transition-state theory on r2SCAN+rVV10 gives methoxo(methyl)bis(methylcyclopentadienyl)hafnium adsorbed on clean, unfunctionalized surface of amorphous HfO2 (surface cell area 1.19 nm²) (remark: crowded by its periodic images; one patch of a glass that a learned potential made; the adsorbed molecule has a nearly broken bond) an Arrhenius activation energy for molecular desorption (250 °C) of 2.77 eV, a log10 of the attempt frequency for molecular desorption in s⁻¹ at 250 °C of 20.4, a base-10 logarithm of the rate constant for desorption of the intact molecule in s⁻¹ at 150 °C of -12.6, a base-10 logarithm of the rate constant for desorption of the intact molecule in s⁻¹ at 250 °C of -6.3, a base-10 logarithm of the rate constant for desorption of the intact molecule in s⁻¹ at 350 °C of -2.0 and a base-10 logarithm of the rate constant for desorption of the intact molecule in s⁻¹ at 450 °C of 1.0. transition-state theory on HSE06-D3(BJ)//r2SCAN+rVV10 gives tris(cyclopentadienyl)lanthanum adsorbed on a full inhibitor layer of (dimethylamino)trimethylsilane (bound by SiMe3(NMe2) + H* → SiC3H9* + C2H7N; 2.8 per nm²), less one molecule per cell, on a-SiO2 (4.1 OH/nm²) (surface cell area 1.45 nm²) (remark: not checked against measurements; one patch of a glass that a learned potential made; the slab has a lower form; with estimated vibrations) an Arrhenius activation energy for molecular desorption (250 °C) of 0.92 eV, a base-10 logarithm of the rate constant for desorption of the intact molecule in s⁻¹ at 150 °C of 6.5, a base-10 logarithm of the rate constant for desorption of the intact molecule in s⁻¹ at 250 °C of 8.7 and a base-10 logarithm of the rate constant for desorption of the intact molecule in s⁻¹ at 350 °C of 10.1. transition-state theory on r2SCAN+rVV10 gives tricarbonyl(trimethylenemethane)ruthenium adsorbed on a full inhibitor layer of diethyl disulfide (bound by Et2S2 → 2 C2H5S*; 2.8 per nm²), less one molecule per cell, on pristine TiN(100) (surface cell area 1.78 nm²) (remark: not checked against measurements; with estimated vibrations) an Arrhenius activation energy for molecular desorption (250 °C) of 0.81 eV, a log10 of the attempt frequency for molecular desorption in s⁻¹ at 250 °C of 17.5, a base-10 logarithm of the rate constant for desorption of the intact molecule in s⁻¹ at 150 °C of 7.8, a base-10 logarithm of the rate constant for desorption of the intact molecule in s⁻¹ at 250 °C of 9.7 and a base-10 logarithm of the rate constant for desorption of the intact molecule in s⁻¹ at 350 °C of 10.9. transition-state theory on r2SCAN+rVV10 predicts that tricarbonyl(trimethylenemethane)ruthenium adsorbed on a full inhibitor layer of benzoic acid (bound by PhCOOH → C7H5O2* + ½ H2; 1.9 per nm²), less one molecule per cell, on clean (0001) surface of ruthenium (surface cell area 1.57 nm²) (remark: not checked against measurements; with estimated vibrations) has an Arrhenius activation energy for molecular desorption (250 °C) of 4.03 eV, a log10 of the attempt frequency for molecular desorption in s⁻¹ at 250 °C of 18.2, a base-10 logarithm of the rate constant for desorption of the intact molecule in s⁻¹ at 150 °C of -29.8, a base-10 logarithm of the rate constant for desorption of the intact molecule in s⁻¹ at 250 °C of -20.6 and a base-10 logarithm of the rate constant for desorption of the intact molecule in s⁻¹ at 350 °C of -14.4. transition-state theory on optB88-vdW//r2SCAN+rVV10 predicts that MoO2Cl2 adsorbed on a full inhibitor layer of (dimethylamino)dimethyl(octyl)silane (bound by SiMe2(nOct)(NMe2) → SiC12H28N* + ½ H2; 2.6 per nm²) on clean (110) surface of molybdenum (surface cell area 1.54 nm²) (remark: not checked against measurements; the adsorbed precursor is ionized, so this holds only at about one per cell; with estimated vibrations) has an Arrhenius activation energy for molecular desorption (400 °C) of 1.31 eV, a base-10 logarithm of the rate constant for desorption of the intact molecule in s⁻¹ at 250 °C of 3.7, a base-10 logarithm of the rate constant for desorption of the intact molecule in s⁻¹ at 400 °C of 6.6 and a base-10 logarithm of the rate constant for desorption of the intact molecule in s⁻¹ at 550 °C of 8.4. transition-state theory on HSE06-D3(BJ)//r2SCAN+rVV10 predicts that ethanol adsorbed on native cobalt oxide, modelled as wurtzite CoO(0001) with 5.7 bridging OH/nm² (surface cell area 1.40 nm²) (remark: not checked against measurements; includes a rearrangement of the surface) has an Arrhenius activation energy for molecular desorption (250 °C) of 1.06 eV, a base-10 logarithm of the rate constant for desorption of the intact molecule in s⁻¹ at 150 °C of 4.0, a base-10 logarithm of the rate constant for desorption of the intact molecule in s⁻¹ at 250 °C of 6.4, a base-10 logarithm of the rate constant for desorption of the intact molecule in s⁻¹ at 350 °C of 8.1 and a base-10 logarithm of the rate constant for desorption of the intact molecule in s⁻¹ at 450 °C of 9.2. transition-state theory on rev-vdW-DF2//r2SCAN+rVV10 gives MoO2Cl2 adsorbed on a full inhibitor layer of (dimethylamino)trimethylsilane (bound by SiMe3(NMe2) → SiC3H9* + C2H6N*; 1.2 per nm²) on W(110)-(2×1)-O (0.5 ML, threefold hollow sites) (surface cell area 1.70 nm²) (remark: not checked against measurements; with estimated vibrations) an Arrhenius activation energy for molecular desorption (400 °C) of 1.65 eV, a base-10 logarithm of the rate constant for desorption of the intact molecule in s⁻¹ at 250 °C of 2.3, a base-10 logarithm of the rate constant for desorption of the intact molecule in s⁻¹ at 400 °C of 5.9 and a base-10 logarithm of the rate constant for desorption of the intact molecule in s⁻¹ at 550 °C of 8.1. transition-state theory on r2SCAN+rVV10 gives bis(ethylcyclopentadienyl)ruthenium adsorbed on θ-TaN(0001) surface with NH at full coverage in place of the next N layer (surface cell area 0.89 nm²) (remark: not checked against measurements; a structure isn't fully relaxed; crowded by its periodic images) an Arrhenius activation energy for molecular desorption (250 °C) of 0.95 eV, a log10 of the attempt frequency for molecular desorption in s⁻¹ at 250 °C of 17.6, a base-10 logarithm of the rate constant for desorption of the intact molecule in s⁻¹ at 150 °C of 6.2, a base-10 logarithm of the rate constant for desorption of the intact molecule in s⁻¹ at 250 °C of 8.4, a base-10 logarithm of the rate constant for desorption of the intact molecule in s⁻¹ at 350 °C of 9.9 and a base-10 logarithm of the rate constant for desorption of the intact molecule in s⁻¹ at 450 °C of 10.9. transition-state theory on r2SCAN+rVV10 gives bis(2,4-dimethylpentadienyl)ruthenium adsorbed on clean (111) surface of copper (surface cell area 1.48 nm²) an Arrhenius activation energy for molecular desorption (250 °C) of 1.10 eV, a log10 of the attempt frequency for molecular desorption in s⁻¹ at 250 °C of 17.1, a base-10 logarithm of the rate constant for desorption of the intact molecule in s⁻¹ at 150 °C of 4.0, a base-10 logarithm of the rate constant for desorption of the intact molecule in s⁻¹ at 250 °C of 6.5, a base-10 logarithm of the rate constant for desorption of the intact molecule in s⁻¹ at 350 °C of 8.2 and a base-10 logarithm of the rate constant for desorption of the intact molecule in s⁻¹ at 450 °C of 9.4. transition-state theory on optB88-vdW//r2SCAN+rVV10 predicts that H2 adsorbed on AlN(0001), with NH2 on three in four of the top Al atoms and NH3 on the rest, carrying the product of N-H* + MoCp2H2 → N-MoH2(C5H5)* + CpH (surface cell area 1.00 nm²) (remark: not checked against measurements; the polar slab has an unscreened field; the precursor's own reaction is doubtful) has an Arrhenius activation energy for molecular desorption (250 °C) of 0.02 eV, a base-10 logarithm of the rate constant for desorption of the intact molecule in s⁻¹ at 150 °C of 12.8, a base-10 logarithm of the rate constant for desorption of the intact molecule in s⁻¹ at 250 °C of 12.8, a base-10 logarithm of the rate constant for desorption of the intact molecule in s⁻¹ at 350 °C of 12.8 and a base-10 logarithm of the rate constant for desorption of the intact molecule in s⁻¹ at 450 °C of 12.8. transition-state theory on optB88-vdW//r2SCAN+rVV10 predicts that tricarbonyl(trimethylenemethane)ruthenium adsorbed on clean (110) surface of tantalum (surface cell area 1.23 nm²) (remark: not checked against measurements; the adsorbed molecule has a nearly broken bond) has an Arrhenius activation energy for molecular desorption (250 °C) of 6.87 eV, a base-10 logarithm of the rate constant for desorption of the intact molecule in s⁻¹ at 150 °C of -61.6, a base-10 logarithm of the rate constant for desorption of the intact molecule in s⁻¹ at 250 °C of -45.9, a base-10 logarithm of the rate constant for desorption of the intact molecule in s⁻¹ at 350 °C of -35.3 and a base-10 logarithm of the rate constant for desorption of the intact molecule in s⁻¹ at 450 °C of -27.7. transition-state theory on ωB97M-V//r2SCAN+rVV10 gives MoCl5 adsorbed on hydroxylated (0001) surface of wurtzite ZnO with 5.6 bridging OH groups per nm² (surface cell area 1.08 nm²) (remark: not checked against measurements; includes a rearrangement of the surface; the polar slab has an unscreened field) an Arrhenius activation energy for molecular desorption (250 °C) of 4.88 eV, a base-10 logarithm of the rate constant for desorption of the intact molecule in s⁻¹ at 150 °C of -40.2, a base-10 logarithm of the rate constant for desorption of the intact molecule in s⁻¹ at 250 °C of -29.1, a base-10 logarithm of the rate constant for desorption of the intact molecule in s⁻¹ at 350 °C of -21.5 and a base-10 logarithm of the rate constant for desorption of the intact molecule in s⁻¹ at 450 °C of -16.1. transition-state theory on HSE06-D3(BJ)//r2SCAN+rVV10 predicts that H2 adsorbed on Cu2O(100), 5.6 bridging OH per nm², as native-oxide model for Cu, with O-MoOCl3* from MoOCl4 + O-H* → O-MoOCl3* + HCl (surface cell area 1.43 nm²) (remark: not checked against measurements; its electronic state is in doubt; the precursor's own reaction is doubtful) has an Arrhenius activation energy for molecular desorption (250 °C) of 0.04 eV, a base-10 logarithm of the rate constant for desorption of the intact molecule in s⁻¹ at 150 °C of 11.9, a base-10 logarithm of the rate constant for desorption of the intact molecule in s⁻¹ at 250 °C of 12.0, a base-10 logarithm of the rate constant for desorption of the intact molecule in s⁻¹ at 350 °C of 12.0 and a base-10 logarithm of the rate constant for desorption of the intact molecule in s⁻¹ at 450 °C of 12.1. transition-state theory on optB88-vdW//r2SCAN+rVV10 gives tetrakis(tert-butoxo)hafnium adsorbed on a-Si3N4 (F: 4.3 nm⁻², NH: 4.3 nm⁻²) (surface cell area 1.16 nm²) (remark: not checked against measurements; crowded by its periodic images; one patch of a glass that a learned potential made; the slab has a lower form) an Arrhenius activation energy for molecular desorption (250 °C) of 1.50 eV, a base-10 logarithm of the rate constant for desorption of the intact molecule in s⁻¹ at 150 °C of 2.7, a base-10 logarithm of the rate constant for desorption of the intact molecule in s⁻¹ at 250 °C of 6.2, a base-10 logarithm of the rate constant for desorption of the intact molecule in s⁻¹ at 350 °C of 8.5 and a base-10 logarithm of the rate constant for desorption of the intact molecule in s⁻¹ at 450 °C of 10.1. transition-state theory on optB88-vdW//r2SCAN+rVV10 predicts that H2O adsorbed on a full inhibitor layer of acetylacetone (enol) (bound by Hacac + OH* → C5H7O2* + H2O; 2.5 per nm²) on disordered RuO2 on Ru(0001) with an OH density of 3.8 nm⁻² (ruthenium native-oxide model) (surface cell area 1.57 nm²) (remark: r2SCAN+rVV10 missed its lab check on layers' densities and losses; its electronic state is in doubt; one patch of a glass that a learned potential made) has an Arrhenius activation energy for molecular desorption (250 °C) of 0.96 eV, a base-10 logarithm of the rate constant for desorption of the intact molecule in s⁻¹ at 150 °C of 5.6, a base-10 logarithm of the rate constant for desorption of the intact molecule in s⁻¹ at 250 °C of 7.8, a base-10 logarithm of the rate constant for desorption of the intact molecule in s⁻¹ at 350 °C of 9.3 and a base-10 logarithm of the rate constant for desorption of the intact molecule in s⁻¹ at 450 °C of 10.3. transition-state theory on optB88-vdW//r2SCAN+rVV10 gives dicarbonyl(cyclopentadienyl)cobalt adsorbed on a full inhibitor layer of (dimethylamino)trimethylsilane (bound by SiMe3(NMe2) → SiC5H14N* + ½ H2; 2.0 per nm²), less one molecule per cell, on clean (0001) surface of cobalt (surface cell area 1.47 nm²) (remark: not checked against measurements; with estimated vibrations) an Arrhenius activation energy for molecular desorption (250 °C) of 2.74 eV, a base-10 logarithm of the rate constant for desorption of the intact molecule in s⁻¹ at 150 °C of -14.0, a base-10 logarithm of the rate constant for desorption of the intact molecule in s⁻¹ at 250 °C of -7.7 and a base-10 logarithm of the rate constant for desorption of the intact molecule in s⁻¹ at 350 °C of -3.5.